- monoclinic HfO₂, carbon–hydrogen defect pair (C_{O}–Hᵢ), charge-state-specific ground-state geometry: DD-r²SCAN (remark: not checked against measurements) lowest principal value of the elastic dipole (positive if it expands the crystal) (charge -1, Fermi level at the valence band top) 5.6 eV, middle principal value of the elastic dipole (positive if it expands the crystal) (charge -1, Fermi level at the valence band top) 8.7 eV, highest principal value of the elastic dipole (positive if it expands the crystal) (charge -1, Fermi level at the valence band top) 13.1 eV